Compound & Symmetry & System & Theory & Remark & Result \\
\hline
Si(110), with one H on each top Si atom & - & etch step (*Si)(*SiH)2SiH → the surface without it + SiH2(g) (SiH2 leaving, with its neighbour's H), 1.25 nm² cell & r²SCAN+rVV10 & a structure isn't fully relaxed; the saddle covers only part of the step & difference in outward supercell dipole between the transition state and the starting surface (TS minus surface) -0.05 e Å; Hirshfeld charge at the saddle point on the H atom taking part in the reaction -0.06 e \\
amorphous In-Ga oxide (In:Ga = 1:5) & - & 14 non-hydroxyl O atoms (those within 4 Å of the defect) at interstitial H (charge +1; as a hydroxyl; nearest metals Ga at 2.3 Å, Ga at 2.5 Å, Ga at 2.6 Å, Ga at 3.0 Å and Ga at 3.2 Å) & r²SCAN & not checked against measurements; a learned potential made the glass; without the cell's charged background, about 0.2 eV higher per unit of positive charge & average O 1s XPS binding-energy shift (initial-state approximation, referenced to the same atoms without the defect) 0.22 eV \\
CuAl2 & I4/mcm & added Al atom, having taken the site of one Cu, which it pushed off & r²SCAN + dilute-defect thermodynamics & not checked against measurements & E_f,eff (low T, stoichiometric composition) 1.58 eV \\
amorphous Ga-Zn oxide (Ga:Zn = 1:5) & - & O atom (bonded to 1 Ga and 3 Zn; 3.96 Å from the defect) at interstitial H (charge -1; as a hydroxyl; nearest metals Zn at 2.5 Å, Zn at 2.5 Å, Zn at 3.3 Å, Zn at 3.4 Å and Zn at 3.6 Å) & r²SCAN & such values missed their lab check; a learned potential made the glass; it may ionize in a larger cell; metals trap two of the electrons, and in HSE06 such forms are almost never as stable as charge +1 & C_Q(¹⁷O) 2.83 MHz; EFG tensor asymmetry 0.54 \\
decomposition of surface-bound MoO2F2 to surface-bound MoOF2 and O on Mo(110) with 3.6 coadsorbed C2H5 per nm² & - & 1.12 nm² cell & rev-vdW-DF2 & the layer rearranges into a higher form than its reference, and a lower one may exist & breaking Mo-O bond distance at the TS 2.81 angstrom; transition-state imaginary-mode wavenumber with immobile slab atoms, sign dropped 54 cm^-1; net Bader charge of the adsorbate at the transition state -2.03 e; zero-point energy contribution to the forward activation barrier -0.02 eV \\
Ru-doped Σ9 (114)[1-10] symmetric tilt grain boundary of fcc Rh & - & one solute atom per 1.23 nm² & PBEsol & only its sign in r2SCAN was checked against measurements; the fracture surfaces are metastable & Rice-Wang ΔW_sep per solute, most favorable free-surface site on either side of the fracture (< 0 embrittling) -0.05 eV \\
polar orthorhombic HfO2 (space group 29) with cation-site La at 12.5% and compensating O vacancies on 3.12% of the O sublattice & - & clamped to the polar phase's (111) plane at 0% biaxial strain, in its own lowest orientation, one quasi-random Hf28La4O62 cell & HSE06 on r²SCAN+rVV10 geometries & not checked against measurements & energy relative to the polar orthorhombic Pca2_1 film 0.0 meV per formula unit \\
COOH adsorbed on Ru(10-15) precovered with 1.2 chd per nm² & - & 1.69 nm² cell, chd: 1,3-cyclohexadiene & rev-vdW-DF2 & - & sum of net atomic Bader charges over the adsorbate -0.44 e; adsorption-induced work function shift Δφ 0.16 eV; highest unscaled harmonic adsorbate frequency ω_max 3544 cm^-1 \\